Calculated properties

WF6 adsorbed on fluorinated wurtzite ZnO(10-10), with 11.9 F per nm², coverage 0.75 per nm², intact by r²SCAN+rVV10 (remark: the surface is metastable, as it has a lower form; at best metastable, as a reacted form is lower in r2SCAN+rVV10; a bond of the surface opens) -> net QTAIM charge of the adsorbate -0.40 e, vacuum level shift ΔE<sub>vac</sub> due to adsorption 0.07 eV
interstitial H in amorphous InGaZnO4 (cooled at 3 K/ps), 168-atom sample no. 4 by HISS (remark: a learned potential made the glass; the activation energy is too high, to judge by measurements) -> activation energy for long-range migration out of the deepest trap site, charge +1 1.36 eV
free-standing (111) slab of polar orthorhombic (Pca21) HfO<sub>2</sub> with 5 cation layers, polarization along c, fluorine substituted for oxygen 2:1 on both surfaces, 2 O replaced per surface per 45 Å² cell by LDA on r²SCAN+rVV10 geometries (remark: not checked against measurements) -> bulk energy of the parent phase with respect to monoclinic P21/c bulk 48.6 meV per cation
an isolated pair of neutral Ta and W atoms, lowest electronic state found, head-on collision, by centre-of-mass energy by scalar-relativistic LDA (remark: not checked against measurements) -> r<sub>min</sub>(E = 300 eV) 0.969 Å, r<sub>min</sub>(E = 1000 eV) 0.752 Å, r<sub>min</sub>(E = 3000 eV) 0.574 Å
alpha-quartz SiO2 (P3221), vacancy of Si, net spin 1 μB at charge -3 and 0 μB at charge -4, in a metastable form at charge -4 by HISS (remark: an unsure charge correction; one vibration describes it poorly; from an extrapolated curve; such values missed their lab check) -> S (q = -3, from the q = -4 geometry) 120
the gas-phase dissociative ionization e⁻ + InH2(PH3) → InH2⁺ + PH3 + 2 e⁻ by PBE0-D3(BJ)//ωB97X-D3(BJ) (remark: not checked against measurements) -> thermodynamic threshold (T = 0 K) 7.09 eV
Mo at the Σ5 (310)[001] symmetric tilt grain boundary in fcc Rh, 1.09 solute atoms per nm² by RPBE (remark: the same calculation in r2SCAN missed its lab check) -> segregation energy at the most stable site, relative to the most stable site in bulk Rh (negative = bound) -0.19 eV
amorphous HfO<sub>2</sub> sandwiched between TaN(001) electrodes, O atom (bonded to 5 Hf at 2.24 to 2.70 Å; 4.3 Å into the amorphous HfO2 from the electrode's outer plane) in a stack by PBEsol ΔSCF on r²SCAN geometries (remark: atoms' shifts narrowly missed their lab check; one small model of the interface; the shift's zero is unsure by a few tenths of an eV) -> ΔE<sub>B</sub>(O 1s) relative to the a-HfO<sub>2</sub> average taken 3–5.5 Å from the metal electrode -0.04 eV, initial-state shift of the oxygen 1s binding energy from its average in the amorphous HfO<sub>2</sub> at distances of 3 to 5.5 Å from the metal 0.20 eV, ΔBE(O 1s) from final-state screening (vs. a-HfO<sub>2</sub> average at 3–5.5 Å from the metal) -0.24 eV
Y<sub>5</sub>Ge<sub>3</sub> (No. 193), structure optimized with r2SCAN by LAK -> ρ₀λ product along a (constant mean free path approximation) 50.3 ×10⁻¹⁶ Ω m², (ρ₀λ)_c, constant mean free path 33.9 ×10⁻¹⁶ Ω m², ratio λ/⟨σ⟩ of mean free path to direction-averaged conductivity (constant λ) 43.3 ×10⁻¹⁶ Ω m²
clean Cu(111) single-crystal surface, ordered monolayer of the carboxylic acid C7H6O2 (R-COOH → RCOO* + ½ H2, R = phenyl), molecular coverage 5.21 nm⁻², 2 per periodic cell by rev-vdW-DF2 -> average number of bonds between adsorbate and surface, N<sub>b</sub> 2.5 per molecule, mean bond length between adsorbate O and surface Cu 2.07 Å
La<sub>3</sub>Os (No. 62), r2SCAN-relaxed structure, c < a < b by HSE06 -> areal ballistic conductance for transport normal to the (111) plane 0.218 ×10¹⁵ S/m²
Mo, zinc on a lattice site (ZnMo) by GGA-PBEsol (remark: this method missed its lab check) -> relaxation volume -1.7 Å3, slope of the defect formation energy versus biaxial strain in the (110) plane (tensile positive) 32 meV/%, dE_f/dε (uniaxial stress ∥ [100], tensile ε > 0) 14 meV/%
Pt (Fm-3m), free-standing 1.01 nm diameter [100] nanowire, 21 atoms per repeat by RPBE on rescaled PBEsol geometries -> density of states at the Fermi level 2.01 states/(eV atom)
a regular In-O bond near the interface of amorphous HfO2 on amorphous In2O3, 0.5 Å into the amorphous In2O3 from interface 1, total charge 0, reaction: among the atoms of In-O + H2, a step that breaks In-O, In-O, In-O, In-O, In-O, In-O and H-H and forms In-O, In-O, In-O, In-H, In-H, In-O, In-O, In-O and O-H by HISS + transition-state theory with a kT/h prefactor (remark: one path at one site in one model; a more direct path may be much lower; may include a change elsewhere in the stack; not checked against measurements) -> log10(k<sub>f</sub>/s⁻¹) with zero-point energy correction at 125 °C 1.4, log10(k<sub>f</sub>/s⁻¹) with zero-point energy correction at 400 °C 6.3, log10 of the backward rate constant in s⁻¹, including ZPE correction, at 125 °C -9.9, log10 of the backward rate constant in s⁻¹, including ZPE correction, at 400 °C -0.3
Al<sub>3</sub>Sc (No. 221), boron at the aluminum position (BAl) by r²SCAN + defect scattering theory (remark: not checked against measurements) -> dilute-limit defect resistivity per at.% 6.59 μΩ cm per at.%
gaseous tetrakis(ethylmethylamido)zirconium (Zr(NEtMe)4), Zr atom (bonded to 4 N), free molecule by r²SCAN on r²SCAN+rVV10 geometries -> net Bader charge of the zirconium atom in the ground state 2.33 e, atoms-in-molecules (AIM) charge on Zr with the core vacancy present and its charge counted 2.23 e
sinoite (Si<sub>2</sub>N<sub>2</sub>O), vacancy–hydrogen complex (v<sub>Si</sub>–H<sub>i</sub>), charge -3, C1 symmetry, local vibrational mode: the only one, mainly a stretch of O-H by r²SCAN -> mode kinetic energy fraction on the defect H 0.94, normalized kinetic energy distribution (KED) weight in the mode for a neighboring O atom 1.00 Å away from the defect's H 0.06
amorphous 5:1:6 indium-gallium-zinc oxide, O atom (bonded to 4 In; 3.48 Å from the defect) at an O vacancy holding one H (charge -1; as H on metal; the missing O was bonded to 1 In, 1 Ga and 1 Zn; nearest metals Ga at 1.8 Å, Zn at 2.1 Å, In at 2.7 Å, In at 3.0 Å and Zn at 3.0 Å) by LAK on r²SCAN geometries (remark: such values missed their lab check; a learned potential made the glass; it may ionize in a larger cell; metals trap two of the electrons, and in HSE06 such forms are almost never as stable as charge +1; includes a lasting rearrangement of the glass) -> ¹⁷O quadrupolar coupling constant C_Q 4.23 MHz
reaction Al(N(CH3)2)2* + TiCpCl3* → Al(N(CH3)2)2Cl* + TiCpCl2* on Al-terminated Al3Ti(110) by RPBE//rev-vdW-DF2 -> activation energy E<sub>a</sub> (reference: reactants adsorbed separately) 0.74 eV
a-In-Ga-Zn-O (In:Ga:Zn = 1:1:4) containing an O_i defect, at a site where it rests at charge 0 as a peroxide ion, with O bonded to Zn at 1.94 Å, Zn at 2.02 Å, Zn at 2.26 Å, and O bonded to In at 2.11 Å, In at 2.19 Å by r²SCAN (remark: a learned potential made the glass; not checked against measurements, and a related check on crystals missed; a single hole may be bound too weakly; one site in one model) -> effective Hubbard correlation energy U of the defect -0.57 eV
Ru(tmm)(CO)3 adsorbed on Ru(10-11), tmm: trimethylenemethane by r²SCAN+rVV10//rev-vdW-DF2 (remark: the same calculation in rev-vdW-DF2 missed its lab check) -> adsorption energy E<sub>ads</sub> (negative = bound) -4.97 eV, formation energy referenced to solid Ru and gas-phase CH<sub>4</sub>, H<sub>2</sub>O and H<sub>2</sub> 6.57 eV
gas-phase reaction GeH2(OH2) → GeH2 + H2O by a collision-limit estimate on r²SCAN-D4//PBE0-D3(BJ) (remark: not checked against measurements) -> upper bound on log10(k∞/s⁻¹) at 200 °C 9.3, upper bound on log10(k∞/s⁻¹) at 300 °C 10.4, upper bound on log10(k∞/s⁻¹) at 400 °C 11.2
near-interface Ge vacancy in a pseudomorphic Si<sub>0.5</sub>Ge<sub>0.5</sub>/Si(001) heterostructure, 4.9 Å into the Si0.5Ge0.5 from interface 1, at a site bonded to 2 Ge + 2 Si, Fermi level at the VBM of Si0.5Ge0.5, against Ge by HISS (remark: one site in one model; not checked against measurements) -> formation energy for a defect charge of 0 3.77 eV, formation energy for a defect charge of -1 4.29 eV, formation energy for a defect charge of -2 5.09 eV
bixbyite In2O3 (Ia-3), N on O's site next to a vacancy of In, charge +2, C1 symmetry, local vibrational mode: the 3rd highest of 3 found about its light atoms by PBEsol at r²SCAN's lattice (remark: its lab check passed, but had no case like this; the defect has a further local mode, which wasn't calculated) -> ν<sub>harm</sub> 790 cm^-1